HSE06 predicts that Ta2Zr [Fd-3m, No. 227] has a formation enthalpy of 0.12 eV/atom.
HSE12 predicts that Ir5Sr [P6/mmm, No. 191] has a cell volume per atom of 17.5 Å³/atom.
r2SCAN+SOC gives Hf4AgGaN2 [P-6m2] a calculated band gap of 0.00 eV.
r2SCAN gives MgSe [F-43m] (on the lattice of MgPo) an average high-frequency dielectric constant of 4.413, a mean long-wavelength refractive index of 2.101 and a double refraction (ne − no) of 0.000. In experiments on unstrained MgSe (phase not stated), the refractive index is 2.48 (at 589 nm). In experiments on unstrained MgSe (rock-salt, Fm-3m), the electronic permittivity is 5.95.
r2SCAN-L gives Pd2SrSiP [I4mm, No. 107] (on the lattice of SrPd2GeP) a density of states N(E) averaged over approximately EF ± 0.2 eV of 0.457 states/eV per atom.
vdW-DF3-opt2 predicts that L12 Tl3Y has a density of states N(E) averaged over approximately EF ± 0.2 eV of 0.530 states/eV per atom and an average Fermi velocity of 6.613 10⁵ m/s.
r2SCAN gives fcc calcium metal (+1.5% uniaxial strain along [111]) a (ρλ)_ab of 12.62 10⁻¹⁶ Ω m², a ρ × λ parallel to the c axis of 13.77 10⁻¹⁶ Ω m², an energy difference ΔE with respect to the unstrained lattice of 1.042 meV/atom and an axial stress under uniaxial loading (tensile positive) of 0.548 GPa.
r2SCAN+D3(BJ) predicts that Ga2AgSc3 [P4/mmm, No. 123] has a formation enthalpy of -0.56 eV/atom.
HSE06 predicts that akimotoite (MgSiO3) [R-3] (+4.5% uniaxial strain along [0001]) has a calculated band gap of 7.65 eV. Measurements on unstrained MgSiO3 (enstatite, Pbca) find a band gap of 8.8 eV (300 K, normal-incidence specular reflectance).
PBEsol predicts that Ga5In2As4Sb3 [R3m] has a cell volume per atom of 26.8 Å³/atom.
PBEsol gives GaCdMg2Ba [I4mm, No. 107] (remark: without LO-TO splitting) a maximum zone-center phonon frequency (no LO-TO splitting) of 220 cm-1.
HISS gives MgVO3 [Cmcm] a bulk elastic modulus of 126 GPa.
PET-OMAD-S (machine-learned potential) gives Ni2CuPt3Nb6 [C2/m, No. 12] (at 20 GPa) a minimum optical phonon frequency ω_min at the Γ point (imaginary modes negative) of 99.51 cm-1.
N12-SX gives ZnHg3W2O8 [P1] (remark: doubtful: it includes the strain energy of another functional's geometry) an energy of mixing ΔE_mix (reference states: Zn2WO4 and Hg2WO4, both in space group C2/c) of -53.83 meV/atom.
r2SCAN+SOC gives CaAl2SiSn [P3m1] a formation enthalpy of -0.29 eV/atom.
rVV10 predicts that WVS2Te2 [P3m1, No. 156] has a cell volume per atom of 22.3 Å³/atom.